{"formula": "KAuCdS2(010) surface", "sg": "P2/c", "case": "16.0 Å slab", "xc": "HISS", "calculated smallest direct gap [eV]": 3.585}
{"formula": "ScCu4Al", "sg": "F-43m", "case": "Sn_Al, on 1 of 4 sublattice sites", "xc": "PBEsol", "density of states within about 0.4 eV of the Fermi level [states/eV per atom]": 0.278}
{"formula": "Ba2CaIn2Sb4(010) surface", "sg": "C2/m", "case": "10.2 Å slab", "xc": "HSE06", "remark": "doubtful: it includes the strain energy of another functional's geometry", "surface energy [J/m²]": 0.5}
{"formula": "ZnCd4S5", "sg": "I-4", "xc": "PBEsol", "mean electron mass [electron masses]": 0.12}
{"formula": "Zr6RuIn2", "sg": "P-62m", "xc": "r²SCAN+SOC", "density of states within about 0.4 eV of the Fermi level [states/eV per atom]": 1.046}
{"formula": "TiNb4C4", "sg": "I4/m", "xc": "HSE12s", "density of states within about 0.2 eV of the Fermi level [states/eV per atom]": 0.343}
{"formula": "VPd9Al2", "sg": "P4/mmm", "case": "Co_Pd (site 1 of 4), on 1 of 36 sublattice sites", "xc": "MACE-MPA-0 (machine-learned potential)", "substitution energy [eV]": 0.5}
{"formula": "TiSnSe4", "sg": "P-3m1", "case": "Al_Sn, on 1 of 6 sublattice sites", "xc": "SG4", "remark": "doubtful: it includes the strain energy of another functional's geometry", "substitution energy [eV]": -0.7}
{"formula": "AgCuAu2Sn2(010) surface", "sg": "Cmme", "case": "13.3 Å slab", "xc": "PET-OMAD-S (machine-learned potential)", "surface energy [J/m²]": 0.7}
{"formula": "RhPtGa4", "sg": "P4/mmm", "xc": "optB88-vdW", "density of states within about 0.4 eV of the Fermi level [states/eV per atom]": 0.451}
{"formula": "HfTi6Sn4", "sg": "R-3m", "xc": "PET-OMat-S (machine-learned potential)", "elastic constant C44 [GPa]": 38.90, "Poisson's ratio (Hill average)": 0.322, "longitudinal speed of sound in a polycrystal [km/s]": 4.750, "transverse speed of sound in a polycrystal [km/s]": 2.433, "elastic Debye temperature [K]": 302.5}
{"formula": "SnGe2Si4", "sg": "Imm2", "case": "neutral Si-on-Ge antisite (next to 2 Ge and 2 Sn), 28-atom cell, from the pure elements", "xc": "vdW-DF2", "remark": "doubtful: it includes the strain energy of another functional's geometry", "defect formation energy [eV]": 0.0}